Computed values

At the r2SCAN level, YCoSn (space group Pnma) shows a density ρ of 7.00 g cm⁻³, a decomposition energy (negative if stable) of 66 meV per atom and an E<sub>coh</sub> of 4.54 eV atom⁻¹.
According to r2SCAN, monoclinic BaNa<sub>2</sub>KH<sub>5</sub> (space group C2) has a density ρ of 2.29 g cm⁻³, a decomposition energy (negative if stable) of 35 meV per atom and an E<sub>coh</sub> of 2.23 eV atom⁻¹.
According to PET-MAD, on a structure that it relaxed and DFT didn't, the orthorhombic Bi<sub>3</sub>Ni<sub>2</sub>Er<sub>3</sub> (001) surface (space group Imm2) has an adsorption energy E<sub>ads</sub> of CH<sub>3</sub> (structure optimized and energy computed with a machine-learning interatomic potential) of -0.08 eV.
At the r2SCAN level, monoclinic Fe<sub>2</sub>CoSe<sub>4</sub> (space group C2/m) shows a mean atomic volume of 19.9 Å³/atom.
At the r2SCAN+rVV10 level, trigonal ZrSrTeO<sub>6</sub> (space group P312) shows a density ρ of 5.06 g cm⁻³, a decomposition energy (negative if stable) of 32 meV per atom and an E<sub>coh</sub> of 5.64 eV atom⁻¹.
According to r2SCAN, rhombohedral Ni<sub>5</sub>Mg<sub>2</sub>B<sub>2</sub> (space group R-3m) has a total magnetic moment per atom of 0.00 μ_B/atom.
At the a learned potential, on a structure that the potential relaxed and DFT didn't level, monoclinic MgCa<sub>4</sub>O<sub>5</sub> (space group C2/m) shows a MLIP-relaxed volume (no DFT relaxation) of 12.86 Å³/atom, a formation energy from a machine-learning potential on its own relaxed structure without DFT relaxation of -3.195 eV atom⁻¹ and a machine-learned force field energy above the hull of competing phases (MLFF-optimised geometry, not optimised by DFT) of 68 meV per atom.
According to r2SCAN+rVV10, trigonal Pb<sub>2</sub>GeSiO<sub>6</sub> (space group P-31c) has a density ρ of 6.96 g cm⁻³, a decomposition energy (negative if stable) of 46 meV per atom and an E<sub>coh</sub> of 5.18 eV atom⁻¹.